First-principles data

Q: What does binary-encounter-Bethe (BEB) theory on Hartree-Fock orbitals with an ωB97M-V threshold give for gaseous ZnMe(CH2tBu) (name: methyl(neopentyl)zinc) (remark: not checked against measurements)?
A: The peak value of the total electron ionisation cross-section Q$_{ion}$ is 19.2 Å² and the electron impact energy at maximum σ$_{ion}$ is 76 eV.

Q: What does CCSD(T)//ωB97X-D3(BJ) give for the gas-phase dissociative electron attachment e⁻ + GeFCl → GeCl + F⁻ (remark: not checked against measurements)?
A: The thermochemical threshold at 0 K is 2.10 eV.

Task: estimate the PBEsol ΔSCF on r2SCAN+rVV10 geometries result for an N atom (bonded to 2 N) of gaseous benzotriazole (one molecule in free space).
Answer: vacuum-referenced N 1s core-level binding energy calibrated against one experimental peak 406.22 eV and ΔBE(N 1s) vs. gas-phase NH$_3$ (reference N bonded to 3 H) 0.70 eV

Q: What does r2SCAN+rVV10 give for the band of the Hf-O stretch of OH bonded to Hf (the higher in wavenumber of 2 such; one mode per cell) at the reacting site after the step Hf-O-H* + SiCl4 → Hf-O-SiCl3* + HCl (earlier: HfCl4 binds at O-H and loses Cl as HCl, then H2O replaces the grafted group's Cl with OH, releasing HCl (three times)) on hydroxylated (101) face of α-cristobalite SiO$_2$ with 4.9 OH nm⁻² present as single silanols (computational cell 1.6 nm² in area) (remark: the product may have lower forms)?
A: The mean bond distance of the stretching bonds is 1.971 Å, the longitudinal Cartesian force constant between the bonded atoms is 19.0 eV/Å² and the share of the assigned vibration in the band is 53 %.

Task: estimate the ωB97M-V//ωB97X-D3(BJ) result for the gas-phase dissociative electron attachment e⁻ + In(NMe3) → In⁻ + NMe3 (remark: not checked against measurements; an atom's spin-orbit lowering may be too small).
Answer: thermochemical threshold at 0 K 0.10 eV

Q: What does optB88-vdW//rev-vdW-DF2 give for N(CH$_3$)$_2$(a) → CH$_3$NCH$_2$(a) + H(a) on the W(110) facet (remark: the same calculation in rev-vdW-DF2 missed its lab check)?
A: The activation barrier relative to the adsorbed reactant is 0.57 eV.

Task: estimate the r2SCAN+rVV10 result for monoclinic (P21/c) HfO2 with Ga on 12.5% of the cation sites and Ta on 12.5% of the cation sites (stress-free, one quasi-random Hf24Ga4Ta4O64 cell) (remark: not checked against measurements).
Answer: minimum pseudocubic lattice parameter 5.054 Å, intermediate pseudocubic lattice parameter 5.090 Å and length of the longest pseudocubic cell edge 5.278 Å

Task: estimate the RPBE-D3//r2SCAN+rVV10 result for AlMe2Cl adsorbed on amorphous HfO2 with 6.7 OH per nm² (molecularly adsorbed at 0.84 per nm²) (remark: not checked against measurements; one small patch, and a learned potential made the glass; counts from the monomer, though the vapour can be largely dimers).
Answer: E$_{ad}$ (negative values indicate attraction to the surface) -1.82 eV